First-principles data

Calculations on amorphous Sn44Zn36In20 oxide with r²SCAN+rVV10 (remark: a learned potential made the glass) yield a density of 6.337 g/cm³, a Young's modulus of 114 GPa, a mean coordination of the cations of 5.24, a mean bond length of 2.070 Å and a formation energy of -1.71 eV/atom.
With r²SCAN+rVV10, we obtain for a-Si₀.₆₇La₀.₂Al₀.₁₃O₁.₈₄ (remark: a learned potential made the glass) a density of 3.232 g/cm³, a Young's modulus of 69.3 GPa, a mean coordination of the cations of 4.56, a mean bond length of 1.910 Å and a formation energy of -3.17 eV/atom.
With r²SCAN+rVV10, we obtain for a-Ge₀.₁₉Sb₀.₂₁Te₀.₆ (remark: a learned potential made the glass) a density of 5.625 g/cm³, a Young's modulus of 21.4 GPa, a mean coordination of 2.76, a mean bond length of 2.802 Å and a formation energy of 0.0259 eV/atom.
Calculations on amorphous Hf50Ti39Al11 oxide with r²SCAN+rVV10 (remark: a learned potential made the glass) yield a density of 6.831 g/cm³, a Young's modulus of 137 GPa, a mean coordination of the cations of 5.91, a mean bond length of 2.019 Å and a formation energy of -3.51 eV/atom.
With r²SCAN+rVV10, we obtain for amorphous Hf54La46 oxynitride with 33% N (remark: a learned potential made the glass) a density of 7.803 g/cm³, a Young's modulus of 100 GPa, a mean coordination of the cations of 5.92, a mean bond length of 2.297 Å and a formation energy of -3.00 eV/atom.
With r²SCAN+rVV10, we obtain for amorphous Zr58Bi19Ti16Hf7 oxide (remark: a learned potential made the glass) a density of 6.229 g/cm³, a Young's modulus of 114 GPa, a mean coordination of the cations of 6.21, a mean bond length of 2.141 Å and a formation energy of -3.22 eV/atom.
Calculations on a-Zr₀.₆₃Hf₀.₃Al₀.₀₇O₁.₉₆ with r²SCAN+rVV10 (remark: a learned potential made the glass) yield a density of 6.546 g/cm³, a Young's modulus of 130 GPa, a mean coordination of the cations of 6.33, a mean bond length of 2.113 Å and a formation energy of -3.64 eV/atom.
Calculations on a-Ge₀.₂Te₀.₃₈Se₀.₄₂ with r²SCAN+rVV10 (remark: a learned potential made the glass) yield a density of 4.879 g/cm³, a Young's modulus of 17.5 GPa, a mean coordination of 2.45 and a formation energy of -0.0553 eV/atom.
With r²SCAN+rVV10, we obtain for a-Si₀.₄₅Al₀.₄Ti₀.₁₅O₁.₈ (remark: a learned potential made the glass) a density of 2.677 g/cm³, a Young's modulus of 81.8 GPa, a mean coordination of the cations of 4.25, a mean bond length of 1.735 Å and a formation energy of -3.07 eV/atom.
Calculations on a-Ag₀.₁₂Te₀.₇₁S₀.₁₇ with r²SCAN+rVV10 (remark: a learned potential made the glass) yield a density of 5.798 g/cm³, a Young's modulus of 24.6 GPa, a mean coordination of 2.87, a mean bond length of 2.771 Å and a formation energy of 0.0977 eV/atom.
Calculations on a-In₀.₃₉Ga₀.₂₉Zn₀.₁₉Sn₀.₁₃O₁.₄₇ with r²SCAN+rVV10 (remark: a learned potential made the glass) yield a density of 6.262 g/cm³, a Young's modulus of 108 GPa, a mean coordination of the cations of 5.16, a mean bond length of 2.050 Å and a formation energy of -1.82 eV/atom.
Calculations on amorphous zirconium strontium aluminum lanthanum oxynitride (Sr/(Zr+Sr+Al+La) = 0.33, Al/(Zr+Sr+Al+La) = 0.17, La/(Zr+Sr+Al+La) = 0.05, N/(N+O) = 0.38) with r²SCAN+rVV10 (remark: a learned potential made the glass) yield a density of 4.698 g/cm³, a Young's modulus of 91.4 GPa, a mean coordination of the cations of 5.41, a mean bond length of 2.287 Å and a formation energy of -2.64 eV/atom.
With r²SCAN+rVV10, we obtain for amorphous Sb35As24Se41 (remark: a learned potential made the glass) a density of 5.229 g/cm³, a Young's modulus of 21.2 GPa, a mean coordination of 2.68, a mean bond length of 2.626 Å and a formation energy of -0.0638 eV/atom.
With r²SCAN+rVV10, we obtain for a-Si₀.₅₆P₀.₃B₀.₁₄O₂.₀₈ (remark: a learned potential made the glass) a density of 2.307 g/cm³, a Young's modulus of 54.1 GPa, a mean coordination of the cations of 3.91, a mean bond length of 1.575 Å and a formation energy of -2.66 eV/atom.
Calculations on a-Zn₀.₆₅In₀.₂₂Al₀.₁₃O₁.₁₈ with r²SCAN+rVV10 (remark: a learned potential made the glass) yield a density of 5.528 g/cm³, a Young's modulus of 96.6 GPa, a mean coordination of the cations of 4.41, a mean bond length of 1.998 Å and a formation energy of -1.84 eV/atom.
Calculations on a-Ga₀.₁₉Ag₀.₀₅Ge₀.₄₂Se₀.₃₄ with r²SCAN+rVV10 (remark: a learned potential made the glass) yield a density of 5.258 g/cm³, a Young's modulus of 54.4 GPa, a mean coordination of 3.71, a mean bond length of 2.517 Å and a formation energy of -0.122 eV/atom.